First-principles data

Calculations on a neutral lanthanum-on-aluminum antisite (La_Al) in Ca₂LaAlN (P4/mmm) (relative to the pure elements, supercell of 30 atoms) with r2SCAN yield a defect formation energy of 2.41 eV.
With rev-vdW-DF2, we obtain for a neutral As vacancy (next to 3 Ga and 1 In) in InGa3As3Sb (Pm) (32-atom cell, from the pure elements) (remark: doubtful: it includes the strain energy of another functional's geometry) a defect formation energy of 2.10 eV.
Calculations on a neutral sulfur monovacancy (V_S) (next to 1 Nb and 2 Sn) in SnHfNb₂S₈ (P2/m) (relative to the pure elements, supercell of 24 atoms) with rVV10 yield a defect formation energy of 0.93 eV.
With PBEsol, we obtain for a neutral interstitial oxygen atom (Oᵢ) in PtNi₅Al₆ (Pmmm) (relative to the pure elements, supercell of 24 atoms) a defect formation energy of -1.31 eV.
Calculations on a neutral rhodium monovacancy (V_Rh) (next to 2 Cr and 10 Rh) in CrRh₈ (I4/mmm) (Rh-rich limit, 27-atom supercell) with PET-OMat-S (machine-learned potential) (remark: doubtful: the cells may differ in a second way, such as a distortion that only some of them made, so their differences needn't come from the stated change) yield a defect formation energy of 2.11 eV.
With PBEsol, we obtain for a neutral lanthanum monovacancy (V_La) (next to 3 As, 1 Se and 2 Te) in La₆As₃TeSe₂ (P1̄) (relative to the pure elements, supercell of 36 atoms) a defect formation energy of 3.54 eV.
Calculations on a neutral arsenic-on-aluminum antisite (As_Al) (4-fold site) in In₃AlN₂As₂ (Pm) (relative to the pure elements, supercell of 32 atoms) with LDA (remark: doubtful: it includes the strain energy of another functional's geometry) yield a defect formation energy of 2.17 eV.
Calculations on a neutral C vacancy (9-fold site) in ZrCoC (P-62m) (27-atom cell, from the pure elements) with PBEsol yield a defect formation energy of 1.55 eV.